First-principles data

compound  space group  case  functional  result  experimental value
anatase hafnium oxide  -  +1.2% shear deformation between [110] and [001]  HSE06@PBE  theoretical band gap 6.3 eV  unstrained HfO2 (phase not stated): band gap = 5.5 eV
La₃Al₃N₂O₆  Cm, monoclinic  +3% strain along [010], no Poisson relaxation  DFT (PBEsol)  hole mass (harmonic mean over directions) 3.704 m_e; energy relative to the unstrained cell 8.165 meV/atom; uniaxial stress, positive in tension 5.964 GPa  -
HfZrSi2O8  I-4  +1% uniaxial strain along [001]  DFT (PBEsol)  mean transverse strain -0.237 %  -
Ga₂ScN₃  P3m1, trigonal  -  PET-OMAD-S (machine-learned potential)  volume 12 Å³ per atom  -
Mg₂ZnO₃  I4/mmm, tetragonal  +1.5% biaxial strain parallel to (001)  DFT (PBEsol)  static permittivity 16  -
Zr₃Fe₄Sb₂  P6̄2m, hexagonal  P = 1.5 GPa  DFT (PBEsol)  change in volume -0.936 %  -
Co₂Ni₅  Immm, orthorhombic  -  LDA (VWN)  net moment 0.9 μB per atom  -
MgAgAuSn  F4̄3m, cubic  -  revPBE+D3(BJ)  density of states within about 0.2 eV of the Fermi level 0.294 states/eV per atom  -